Calculated properties

| compound | case | method | remark | W_sep for cleavage within the TiSi2, interfacial TiSi2 layer left on the interface [J m⁻²] |
|---|---|---|---|---|
| coherent interface of C54 TiSi2(001) with Al-terminated α-Al2O3(0001) | surface meshes matched 1:1, azimuthal rotation 0.1°, epitaxial strains in Al2O3 of 0.4% and -0.2%, Miller indices for a < b < c | r2SCAN+rVV10 | not checked against measurements; an idealized interface; a lower structure may exist; the interface was relaxed in a higher electronic state | 2.72 |